AlIn₂Sb₂As (space group P3m1, trigonal) by DFT (PBEsol) -> bulk modulus 50 GPa
YLuSi2O7 (space group C2) by SevenNet-0 (machine-learned potential) -> lowest optical phonon at the zone centre (negative if imaginary) 97.79 cm⁻¹
D03 W₃Ta by EAM (force field) (remark: without LO-TO splitting) -> top optical phonon 190 cm-1
In₃Ag₃Mg₂ (space group P6̄m2, hexagonal), +2.4% biaxial strain parallel to (0001) by DFT (PBE) -> volume 21.4 Å³/atom